Simulation summary

crystal & case & method & remark & result \\
\hline
NaTaO$_{3}$ perovskite & (111) film at +2% biaxial strain, space group P21/c & HSE06 on r2SCAN+rVV10 geometries & not checked against measurements & calculated band gap 4.1 eV \\
GaP(110) (clean surface) & reaction Ga(C2H5)3(g) → Ga(C2H5)2* + C2H5* (dissociative adsorption; Ga(C2H5)2 goes to the P atom and C2H5 to the Ga atom) at two bonded surface atoms (bare Ga and bare P), 1.25 nm² cell & HSE06-D3(BJ)//r2SCAN+rVV10 & not checked against measurements & adsorption energy before reaction (negative if bound) -1.68 eV; reaction energy (from the separated reactants to the product) -1.99 eV \\
the intermediate in the aqueous oxidation of the Si-H bond of SiF3-H by H2SO5 & 3 further explicit waters, etchant at 1 mol/L, its parts already together, multistep oxidation; at this point: adduct & B3LYP-D4/C-PCM & - & Si-H distance (bond to the leaving group) 1.464 Å; Si-O distance (new bond) 1.881 Å; angle between the new bond and the bond to the leaving group 89 degrees \\
polar orthorhombic (Pca21) Hf$_{0.5}$Zr$_{0.5}$O$_{2}$ with Ce on 12.5% of the cation sites & (111) film at +2% biaxial strain, one quasi-random Hf14Zr14Ce4O64 cell, uniform polarization reversal with oxygen crossing the cation planes, through Pbcm & r2SCAN & not checked against measurements & switching barrier 168.5 meV per formula unit; energy of the reversed state relative to the start, with the dopants left in place -7.9 meV per formula unit; spontaneous polarization (half the charge switched along c) 76.4 μC/cm² \\